Q: What does WC give for RhSrRbF<sub>6</sub> [F-43m]?
A: The calculated energy gap is 2.1 eV.